Calculated properties

Compound & System & Theory & Remark & Zero-point correction to the activation barrier (from an intermediate) [eV] \\
\hline
otherwise clean Si(001)-(2×1) surface & reaction AlCl2* → AlCl* + Cl* (decomposition of an adsorbed fragment; the group's Cl moves to a surface Si atom that is two bonds from its site, and its Al atom bonds to a surface Si atom that is three or more bonds from its site) at the two atoms of one dimer (Si-AlCl2 and Si-Cl), 2.36 nm² slab cell & r²SCAN+rVV10 & the saddle may be that of another motion; the surface rearranged as it relaxed & -0.01 \\